First-principles data

* HgIn4As4Se in R3m: r2SCAN+rVV10 average volume per atom 28.4 Å^3/atom